First-principles data

## orthorhombic Mg2PbSe2Te [Immm], +2.25% uniaxial strain along [001]
HSE06 results
a: 4.032 Å
lattice constant b: 6.097 Å
lattice constant c: 12.69 Å
mass per unit volume: 5.761 g/cm3
average nearest-neighbor distance: 2.793 Å
minimum first-shell distance around Mg: 2.667 Å